Simulation summary

When an O atom (of a hydroxyl; neighbours In at 2.12 Å (which has 4 O), In at 2.41 Å (6 O), In at 2.58 Å (5 O); H at 1.006 Å; 1.01 Å from the defect) at an O vacancy holding two H (charge +2; as one H on metal and a hydroxyl; the missing O was bonded to 2 Ga and 1 Zn; nearest metals Ga at 1.9 Å, Ga at 1.9 Å, Zn at 2.6 Å, In at 3.6 Å and Ga at 3.8 Å) in low-density amorphous InGaZnO4 (5.24 g/cm³) is calculated with LAK on r2SCAN geometries (remark: such values missed their lab check; a learned potential made the glass), the C_Q (e²qQ/h) of ¹⁷O is -3.96 MHz and the quadrupolar asymmetry parameter ηQ is 0.63.